| Crystal | Space group | System | expt. | Functional | Remark | Result |
|---|---|---|---|---|---|---|
| Tl4Sr8GaNb10ReO40 | P4/m, No. 83 | - | - | r2SCAN | - | ΔHf -2.8 eV atom⁻¹ |
| Pt6TiV3Te3Se9S8(0001) surface | P3, No. 143 | slab: large | - | r2SCAN | - | E_ads(H) from r2SCAN -0.32 eV; ΔE_ads(OOH) at the r²SCAN level 4.32 eV; r²SCAN adsorption energy difference ΔE_H − ΔE_OOH -4.64 eV |
| 4H-SiC | P63mc | (11-20) surface | SiC (hexagonal, P63mc): mean surface energy 3 J/m² | r2SCAN | - | surface energy per unit area 3.0 J/m^2 |
| BeSiN2 (beryllium silicon nitride) | Pmc21, No. 26 | - | - | r2SCAN | - | ΔHf -1.4 eV atom⁻¹ |
| iridium indium tin boride Ir15In3Sn4B8 | P-62m, No. 189 | - | - | r2SCAN | - | ρ_calc 14.31 g/cm^3; signed distance to the hull of all other phases (positive above) 24 meV per atom; energy of cohesion 6.13 eV atom⁻¹; electronic DOS g(EF) 0.30 per eV per atom |
| MoC | I41md | - | - | r2SCAN | - | shear modulus μ 258 GPa; elastic modulus (E) 627 GPa |
| Sc4RhSn4 | C2/m | - | - | r2SCAN | - | magnetic moment 0.0 μB/atom |
| PtRuP8F24 | R3m | (01-11) surface | - | r²SCAN+rVV10 | perhaps lowered by a distortion | surface energy per unit area 0.1 J/m^2 |